DFT results

- W in Im-3m, randomly placed Ti atoms on W sites, 3.0 per 100 lattice sites: GGA-PBEsol root-mean-square displacement of the atoms from their lattice sites 0.01 Å, largest principal strain against the perfect crystal at equal volume (in any cell, uncertain by up to 2 points) 0.1 %
- Co in P6$_3$/mmc, B atoms randomly occupying interstitial sites, 6.2 per 100 lattice sites, begun with parallel moments: GGA-PBEsol (remark: many defects may have changed form on relaxing; not fully relaxed) root-mean-square displacement of the atoms from their lattice sites 0.19 Å, largest principal strain against the perfect crystal at equal volume (in any cell, uncertain by up to 2 points) 1.2 %, mean number of Co neighbors of an interstitial 6.5
- Rh in Fm$\bar{3}$m, randomly distributed Mo_Rh substitutional defects, 12.0 per 100 lattice sites: GGA-PBEsol root-mean-square displacement of the atoms from their lattice sites 0.04 Å, largest principal strain against the perfect crystal at equal volume (in any cell, uncertain by up to 2 points) 0.1 %